At the r²SCAN+rVV10 level, MoO2Cl2 adsorbed on a full inhibitor layer of (dimethylamino)dimethyl(octyl)silane (bound by SiMe2(nOct)(NMe2) + H* → SiC10H23* + C2H7N; 2.8 per nm²), less one molecule per cell, on amorphous SiO$_{2}$ film surface with an areal OH density of 4.1/nm² (lateral cell area: 1.45 nm²) (remark: not checked against measurements; one patch of a glass that a learned potential made; the reference layer relaxed to a lower form; the slab has a lower form) shows a molecular adsorption energy (negative if bound) of -0.62 eV.
At the rev-vdW-DF2//r²SCAN+rVV10 level, HfCl4 adsorbed on a full inhibitor layer of 1,2-ethanedithiol (bound by ethanedithiol → C2H5S2* + ½ H2; 3.4 per nm²), less one molecule per cell, on clean (110) surface of tungsten (lateral cell area: 1.48 nm²) (remark: not checked against measurements) shows a molecular adsorption energy (negative if bound) of -2.33 eV.